Crystal; Case; Functional; Remark; DFT-RPBE O2 dissociation barrier relative to the adsorbed molecule [eV]; DFT-RPBE transition state energy for dissociative chemisorption of O2 [eV]; RPBE energy of O2 fragments coadsorbed on neighboring sites [eV]
domeykite (Cu3As); (110) face; RPBE; on (110), next to As and Cu; 0.54; -0.20; -2.10